Simulation summary

With ωB97X-D3(BJ), we obtain for gaseous MoCp2(OH)⁻ (singlet, anion of: bis(cyclopentadienyl)(hydroxo)molybdenum) a zero-point energy of 4.927 eV.